{"compound": "Zn6Pt5Ni", "space_group": "P2/m, No. 10", "method": "r2SCAN meta-GGA", "V/N [A^3/atom]": 13.8}
{"compound": "TiAgAl2", "space_group": "P4/mmm", "method": "r2SCAN meta-GGA", "V/N [A^3/atom]": 16.1}
{"compound": "CoCu2Rb3Cl9", "space_group": "P-3m1, No. 164", "method": "r2SCAN+U", "V/N [A^3/atom]": 23.2}
{"compound": "HfMgSe3", "space_group": "Cmc21, No. 36", "method": "r2SCAN+rVV10", "V/N [A^3/atom]": 24.4}
{"compound": "AlAu3V", "space_group": "P-1, No. 2", "method": "r2SCAN meta-GGA", "V/N [A^3/atom]": 16.3}
{"compound": "LiV2F6", "space_group": "P42/mnm", "method": "r2SCAN+U", "V/N [A^3/atom]": 11.2}
{"compound": "RuMn5V4", "space_group": "P4/mmm, No. 123", "method": "r2SCAN meta-GGA", "V/N [A^3/atom]": 13.4}
{"compound": "Ba3Pt2", "space_group": "R-3c", "method": "r2SCAN meta-GGA", "V/N [A^3/atom]": 38.9}
{"compound": "Ga4ZnRh", "space_group": "I4/mcm, No. 140", "method": "r2SCAN meta-GGA", "V/N [A^3/atom]": 16.2}
{"compound": "NpBa2Rb3O6", "space_group": "C2/m, No. 12", "method": "r2SCAN+U", "V/N [A^3/atom]": 20.4}
{"compound": "Be2Am2SiO7", "space_group": "P-421m", "method": "r2SCAN meta-GGA", "V/N [A^3/atom]": 11.3}
{"compound": "Sn4Ga3", "space_group": "C2/m, No. 12", "method": "r2SCAN meta-GGA", "V/N [A^3/atom]": 24.1}